Calculated properties

crystal; case; method; remark; Ru 3d5/2 core-level binding energy (CLBE, Fermi-level reference, aligned to one measured peak) [eV]; Ru 3d5/2 binding energy shift relative to the substrate peak [eV]
O-precovered Ru(0001) (0.25 ML, hcp sites, 2×2); "surface Ru atom (bonded to H, O and 9 Ru; 1.1 Å below the adsorbate-free surface's top heavy atom; one of 2 alike) beside reacted dicobalt hexacarbonyl tert-butylacetylene (split into C12H9Co2O6 (on O and Ru) and H (on Ru)), adsorption density 0.57 nm⁻²"; PBEsol ΔSCF on r2SCAN+rVV10 geometries; "its lab check passed, but had no case like this; other products may be lower"; 280.03; 0.03